Computed values

| Compound | Symmetry | System | Theory | Remark | ΔH_f [eV/atom] | observed |
|---|---|---|---|---|---|---|
| Ni6SnO8 | Cc | - | PBE+U | - | -0.9 | - |
| NiCuIn4 | I422 | - | DFT (PBEsol) | - | -0.1 | - |
| Hf4ZrC5 | I4/mmm | - | DFT (PBE) | - | -1.0 | - |
| Ti2Re2SSe7 | P3m1 | - | PET-MAD-S 1.6 (machine-learned potential) | doubtful: it includes the strain energy of another functional's geometry | -0.7 | - |
| Eu2ZnSiP | Cmc21 | - | PBE+U | - | -0.6 | - |
| Fe2SiP | Pmc21 | in the ferromagnetic phase | r2SCAN meta-GGA | doubtful: it includes the strain energy of another functional's geometry | -0.3 | - |
| Ge9Si | R3m | - | SevenNet-0 (machine-learned potential) | - | 0.0 | - |
| HfZr3Se8 | P-42m | - | SevenNet-0 (machine-learned potential) | - | -1.2 | - |
| AuCu6 | R-3m | - | DFT (PBEsol) | - | 0.1 | - |
| ScLuBiAlO6 | R3 | - | r2SCAN meta-GGA | - | -2.9 | - |
| In2GaAlO6 | P-6m2 | - | PW91 | doubtful: it includes the strain energy of another functional's geometry | -2.0 | - |
| LaAu3GaAl | P2/m | - | RPBE | - | -0.6 | - |
| AuAg2Pd3 | Amm2 | - | PET-OMat-S (machine-learned potential) | - | -0.1 | - |
| dolomite-type BaB2TiO6 | - | - | DFT (PBEsol) | - | -2.9 | - |
| germanium(II) oxide | Cmc21 | - | DFT-LDA | doubtful: it includes the strain energy of another functional's geometry | -1.1 | GeO (phase not stated): formation enthalpy -62.6 kcal/mol (298.15 K, brown form) |
| Zr2Ge2SO | P4mm | - | DFT (PBEsol) | doubtful: it includes the strain energy of another functional's geometry | -1.4 | - |
| Ni3PdGeSi3 | Pm | - | revPBE | - | -0.4 | - |
| LaVF6 | Cmme | - | PBE+U | - | -3.7 | - |
| Ca3VRuO7 | I4mm | - | PBE+U | - | -2.7 | - |
| VAsF | Cmmm | - | r2SCAN meta-GGA | doubtful: it includes the strain energy of another functional's geometry | -1.4 | - |
| Ge2SSe3 | C2 | - | SCAN | doubtful: it includes the strain energy of another functional's geometry | -0.3 | - |
| Sr2AgO6I | Fm-3m | - | r2SCAN meta-GGA | doubtful: it includes the strain energy of another functional's geometry | -1.7 | - |
| AuCuSn2 | P3m1 | - | SevenNet-l3i5 (machine-learned potential) | - | -0.1 | - |
| HfMg | P-6m2 | - | DFT (PBE) | - | 0.1 | - |